DFT results

crystal	case	theory	remark	d_min(O–Hf) [Å]	longest O–Hf bond [Å]	O–Si bond length to the adsorbate [Å]
clean (-111) face of HfO2 in the monoclinic phase	surface O atom (bonded to 3 Hf, and to Si of the adsorbate; 0.2 Å below the adsorbate-free surface's top heavy atom) beside reacted Si2Cl6 (split into Cl4Si2 (on Hf and O) and 2 × Cl (on Hf)), adsorption density 0.76 nm⁻²	r2SCAN+rVV10	other products may be lower	2.22	2.53	1.64